Calculated properties

| compound | symmetry | case | method | remark | substitutional energy [eV] |
|---|---|---|---|---|---|
| La4SnAsS2 | P2/m | P substituting for As, 1 in 4 | N12 | doubtful: it includes the strain energy of another functional's geometry | -0.1 |
| MgCd2Zn2O5 | No. 8 | Ga dopant on a Zn site (site 2 of 2), 1 of 6 replaced | WC | doubtful: it includes the strain energy of another functional's geometry | -0.8 |
| pentaniobium trisilicide | No. 69 | Pt dopant on a Nb site (11-fold site), 1 of 20 replaced | PET-OMat-S (machine-learned potential) | - | 1.0 |
| CdZnO2 | No. 160 | N dopant on an O site (next to 3 Cd and 1 Zn), 1 of 16 replaced | r2SCAN meta-GGA | - | 4.7 |
| Ta2Sn3Se10 | No. 2 | Bi dopant on a Sn site (site 1 of 2), 1 of 6 replaced | BEEF-vdW | doubtful: it includes the strain energy of another functional's geometry | 0.5 |
| Li2Ag2TiS4 | No. 121 | Zr dopant on a Ti site, 1 of 4 replaced | r²SCAN+D3(BJ)-ATM | - | -0.3 |
| La3TiSb5 | No. 193 | Hf dopant on a Ti site, 1 of 4 replaced | r2SCAN meta-GGA | - | -0.3 |
| Ta2WMo3N4 | No. 99 | C dopant on a N site (site 2 of 4), 1 of 16 replaced | r2SCAN meta-GGA | - | 1.1 |
| MoSi2 | Pnma | Al substituting for Si (10-fold site), 1 in 16 | MACE-MPA-0 (machine-learned potential) | - | 0.3 |
| rhombohedral BaTiO3 | R3m | Br substituting for O, 1 in 21 | r2SCAN meta-GGA | - | 5.0 |
| cubic tin dioxide | No. 205 | W dopant on a Sn site, 1 of 8 replaced | DFT (PBEsol) | - | 0.1 |
| HfTaSnSe6 | P3m1 | V substituting for Ta, 1 in 4 | r²SCAN+D3(BJ) | doubtful: the cell may not be fully relaxed | -0.4 |
| Hf4ZnGeC2 | No. 187 | Ti dopant on a Hf site (site 2 of 2), 1 of 16 replaced | r2SCAN meta-GGA | - | 0.1 |
| ScTiCu4GaAl | No. 123 | Ge dopant on an Al site, 1 of 4 replaced | HSE06 hybrid DFT | - | 0.5 |
| Hf2CoCu3Al2 | No. 156 | Ni dopant on a Cu site (next to 3 Al, 3 Co, 1 Cu and 4 Hf), 1 of 12 replaced | r2SCAN meta-GGA | - | -0.7 |
| CaTiSb2 | R3m | Lu substituting for Ca, 1 in 7 | DFT (PBEsol) | - | 0.2 |